Calculated properties

Ca2MnI6 in R-3, sheet, 1 layer by rVV10 -> ΔH$_f$ -1.48 eV atom⁻¹
monoclinic ordered GeS$_{0.5}$Se$_{0.5}$ in P2$_1$/c, monoclinic, free-standing 2D crystal, 1 monolayer by LDA (remark: doubtful: it includes the strain energy of another functional's geometry) -> ΔH$_f$ -0.17 eV atom⁻¹
rhombohedral Sr$_3$In$_4$O$_9$ in R32, rhombohedral by HSE06 -> ΔH$_f$ -2.07 eV atom⁻¹
monoclinic PtSe$_4$ in P2$_1$/c, monoclinic, free-standing 2D crystal, 1 monolayer by PET-MAD-S 1.6 (machine-learned potential) (remark: doubtful: it includes the strain energy of another functional's geometry) -> ΔH$_f$ -0.21 eV atom⁻¹
tetragonal LaIrAuGa$_2$ in P4/nmm, tetragonal by MACE-MPA-0 (machine-learned potential) -> ΔH$_f$ -0.71 eV atom⁻¹
NbRhNi in Amm2 by MACE-MPA-0 (machine-learned potential) -> ΔH$_f$ -0.34 eV atom⁻¹
monoclinic Pb$_3$S$_2$I$_2$ in C2/m, monoclinic by r2SCAN+SOC -> ΔH$_f$ -0.67 eV atom⁻¹
La3Al2 in P4/mbm by r2SCAN+D3(BJ)+SOC -> ΔH$_f$ -0.29 eV atom⁻¹
monoclinic K$_5$H$_3$F$_2$ in C2/m, monoclinic by r2SCAN -> ΔH$_f$ -1.35 eV atom⁻¹
Co4Ga3Ge in P4/mmm by r2SCAN (remark: doubtful) -> ΔH$_f$ -0.13 eV atom⁻¹
orthorhombic Pb$_2$CdS$_3$ in Cmcm, orthorhombic by r2SCAN -> ΔH$_f$ -0.68 eV atom⁻¹
SrCuMnGe2 in I-4m2 by HSE06 (remark: doubtful: it includes the strain energy of another functional's geometry) -> ΔH$_f$ -0.37 eV atom⁻¹
tetragonal RuNi$_4$Al$_5$ in P4/mmm, tetragonal by GAM (remark: doubtful: it includes the strain energy of another functional's geometry) -> ΔH$_f$ -0.66 eV atom⁻¹
cubic ordered NpAs$_{0.25}$P$_{0.75}$ in Im-3m, cubic by PBEsol -> ΔH$_f$ -0.49 eV atom⁻¹
trigonal BaMg$_2$P$_2$O$_8$ in P-3, trigonal by HSE06 -> ΔH$_f$ -2.91 eV atom⁻¹
NiCuSn6 in R-3 by LDA (remark: doubtful: it includes the strain energy of another functional's geometry) -> ΔH$_f$ 0.04 eV atom⁻¹
YCu3P2 in P-3m1 by PET-OMat-S (machine-learned potential) -> ΔH$_f$ -0.57 eV atom⁻¹
orthorhombic platinum digermanide (PtGe$_2$) in Pnnm, orthorhombic by PET-OMat-S (machine-learned potential) -> ΔH$_f$ -0.35 eV atom⁻¹
Be2SnGeP4 in I-4 by PBEsol -> ΔH$_f$ -0.25 eV atom⁻¹
ZrP2O6F2 in P-3m1 by r2SCAN+D3(BJ) -> ΔH$_f$ -2.97 eV atom⁻¹
monoclinic AuSb$_2$S$_2$ in P2$_1$/m, monoclinic, free-standing 2D crystal, 1 monolayer by rVV10 -> ΔH$_f$ -0.07 eV atom⁻¹
tetragonal Co$_2$ZnSi in P4/mmm, tetragonal by PBEsol -> ΔH$_f$ -0.44 eV atom⁻¹
cubic La$_2$Hf$_3$O$_9$ in I23, cubic by r2SCAN+D3(BJ)-ATM -> ΔH$_f$ -3.66 eV atom⁻¹
cementite-type Cr$_3$C by MACE-MPA-0 (machine-learned potential) -> ΔH$_f$ -0.11 eV atom⁻¹
monoclinic ordered W$_{0.2}$Mo$_{0.8}$Se$_2$ in Cm, monoclinic by rVV10 -> ΔH$_f$ -0.57 eV atom⁻¹
orthorhombic ordered Be$_2$Hf$_{0.25}$Zr$_{0.75}$ in Fmmm, orthorhombic by PET-OMAD-S (machine-learned potential) -> ΔH$_f$ -0.16 eV atom⁻¹
rhombohedral Cs$_3$Rb$_2$AuBiSb in R3m, rhombohedral by r2SCAN -> ΔH$_f$ -0.59 eV atom⁻¹
hexagonal ZrMn$_6$AlSn$_5$ in P-6m2, hexagonal by BEEF-vdW (remark: doubtful: it includes the strain energy of another functional's geometry) -> ΔH$_f$ -0.10 eV atom⁻¹
orthorhombic Ag$_3$AuAl$_4$O$_8$ in Imm2, orthorhombic by PBEsol -> ΔH$_f$ -2.05 eV atom⁻¹
TaNb3Au8 in Immm by PBEsol -> ΔH$_f$ -0.18 eV atom⁻¹
orthorhombic Hf$_3$Ti$_2$NbCoSb$_2$ in Amm2, orthorhombic by LDA -> ΔH$_f$ -0.45 eV atom⁻¹
rhombohedral ordered Ta$_{0.75}$Nb$_{0.25}$S$_2$ in R3m, rhombohedral by r2SCAN+rVV10 (remark: doubtful: it includes the strain energy of another functional's geometry) -> ΔH$_f$ -1.26 eV atom⁻¹